First-principles data

tetragonal Nd<sub>2</sub>Re<sub>3</sub>Si<sub>5</sub> in #128
functional: r2SCAN
remark: metallic, and in good metals electrons carry most of the heat
K/μ: 1.80
longitudinal speed of sound: 5.48 km/s
speed of sound (transverse waves): 3.10 km/s
Debye-averaged speed of sound: 3.44 km/s
Θ<sub>D</sub>: 397 K
κ<sub>ph</sub>,min: 0.97 W/mK

tetragonal Y<sub>2</sub>Rh<sub>5</sub>Zn<sub>2</sub>Sn in #127
functional: r2SCAN
average atomic basin volume of yttrium from Bader analysis: 14.3 Å3
average atomic basin volume of rhodium from Bader analysis: 19.6 Å3
average atomic basin volume of zinc from Bader analysis: 11.8 Å3
average atomic basin volume of tin from Bader analysis: 17.9 Å3